First-principles data

crystal, space group, functional, remark, net moment [μB per atom]
Li5YS4, Immm, r2SCAN, -, 0.0
orthorhombic Bi2PbS4, "Pnma, no. 62", r2SCAN+rVV10, -, 0.0
orthorhombic Cu2Ga3Hf3, "Cmcm, no. 63", r2SCAN, -, 0.0
tetragonal CeCoSb2, "P4/nmm, no. 129", r2SCAN+rVV10, the magnetic order is undecided, 0.1